First-principles data

Compound	Symmetry	Case	Theory	Remark	Result
quartz (SiO2)	#154	complex of a substitutional B impurity at the Si site and the Cu interstitial, charge -1, spin 1/2, about C2 symmetry, nucleus: O with 2 Si at 1.59 to 1.65 Å, 3.57 Å from the atom with the most spin, mean of 2 alike	r2SCAN on HSE06 geometries	this charge is never the stable one; in a test radical the isotropic part was over 25% off the all-electron value	a_iso(¹⁷O) -10.5 MHz; anisotropic ¹⁷O hyperfine coupling constant b (A∥ = a + 2b) -1.92 MHz
monoclinic HfO2	-	Hf vacancy defect, charge -1, spin 1/2, about C1 symmetry, nucleus: O with 2 Hf at 1.91 to 1.96 Å, 2.55 Å from the atom with the most spin	DD-PBE0 on HSE06 geometries	the state is in doubt	a_iso(¹⁷O) -5.74 MHz; anisotropic ¹⁷O hyperfine coupling constant b (A∥ = a + 2b) -4.29 MHz; eQV_zz/h at the ¹⁷O nucleus 1.31 MHz; Voronoi spin population of the atom 0.023 electrons
α-Al2O3	#167	substitutional Sb impurity at the Al site, charge -1, spin 1/2, about C3 symmetry, nucleus: O with 3 Al at 1.81 to 1.92 Å and 1 Sb at 2.08 Å, 2.08 Å from the atom with the most spin, mean of 3 alike	DD-PBE0 on HSE06 geometries	-	a_iso(¹⁷O) 6.25 MHz; anisotropic ¹⁷O hyperfine coupling constant b (A∥ = a + 2b) -3.91 MHz; eQV_zz/h at the ¹⁷O nucleus -2.23 MHz; Voronoi spin population of the atom 0.026 electrons